Calculated properties

Calculations on O4 Si1 Sn1 (P-3m1) with HSE06@PBE yield a theoretical Eg (direct) of 3.508 eV.
With PBEsol, we obtain for Fe1 O2 Zn1 (P-6m2) (in the MnZnO2 lattice) (remark: doubtful) a largest on-site spin moment of 3.605 μ_B.
With PBE, we obtain for Co4 Ge1 Si1 (C2/m) (in the Pt4GeSi lattice) a net magnetic moment μ of 0.53 Bohr magnetons per atom.
Calculations on Ge2 Ni2 Pd1 Ru1 Si2 (Pm) with PET-OMat-S (machine-learned potential) yield an average volume per atom of 14.0 Å³/atom.
Calculations on Au2 Ba3 O6 (I4/mmm) with PBEsol yield a density of states N(E) averaged over approximately EF ± 0.4 eV of 0.440 states/eV per atom.
Calculations on Cd3 Se1 Te2 (Imm2) (under biaxial strain of +0.75% in the (010) plane) with PBEsol yield an average volume per atom of 32.1 Å³/atom.
Calculations on cubic CsGeCl3 (Pm-3m) with PW91 yield an E_form of -1.57 eV atom⁻¹.
Calculations on Ge1 Ni3 Pt1 Si3 (Pm) with MACE-MPA-0 (machine-learned potential) yield an incompressibility of 157 GPa.
With WC, we obtain for Ag1 Fe1 Mn1 O4 (Imma) (remark: not the ground state) a net magnetic moment μ of 1.00 Bohr magnetons per atom.
Calculations on Ca1 Pb3 (Pm-3m) with LDA yield a theoretical VBM–CBM gap of 0.00 eV. Experimentally, Ca1 Pb3 (Pm-3m) has a band gap of 0 eV (L1_2, a metal, no gap).
Calculations on Ag1 F1 O1 Pb1 (P4/nmm) with SevenNet-l3i5 (machine-learned potential) yield an E_form of -1.00 eV atom⁻¹.
Calculations on Fe3Cu3Sb2 (P-4m2) with MACE-MPA-0 (machine-learned potential) yield an average volume per atom of 14.2 Å³/atom.